r²SCAN+U gives K₂MnCl₂F₄ (I4/mmm, No. 139) (remark: the magnetic order is undecided) a largest atomic moment of 2.58 μB, a magnetisation of 0.18 T and a lead of parallel spins over the best other order of 0.0 meV per magnetic atom. r²SCAN gives Co₃V₃O₈ (R3̄m, No. 166) a largest atomic moment of 2.48 μB and a magnetisation of 0.16 T. r²SCAN gives CuNiF₆ (P1̄, No. 2) (remark: the magnetic order is undecided) a largest atomic moment of 1.05 μB, a magnetisation of 0.13 T, a size of the spin polarisation at Fermi level of 100 % and a lead of parallel spins over the best other order of -99.8 meV per magnetic atom. r²SCAN predicts that Rb₃Mo₂Br₉ (R3m, No. 160) has a largest atomic moment of 1.93 μB and a magnetisation of 0.00 T. r²SCAN+U predicts that Rb₂NiPdF₆ (P4/mmm, No. 123) has a largest atomic moment of 1.75 μB and a magnetisation of 0.00 T. r²SCAN+U predicts that BeCr₁₂GeO₂₁ (R3, No. 146) (remark: the magnetic order is undecided) has a largest atomic moment of 2.41 μB, a magnetisation of 0.31 T and a lead of parallel spins over the best other order of -42 meV per magnetic atom. r²SCAN gives Sc₂MnGa₈ (P4/mmm, No. 123) a largest atomic moment of 2.88 μB, a magnetisation of 0.00 T, a size of the spin polarisation at Fermi level of 0.0 % and a lead of parallel spins over the best other order of -17 meV per magnetic atom. r²SCAN predicts that NaBaFe₂O₆ (P4/mmm, No. 123) has a largest atomic moment of 2.97 μB, a magnetisation of 0.81 T, a size of the spin polarisation at Fermi level of 42 % and a lead of parallel spins over the best other order of 71 meV per magnetic atom.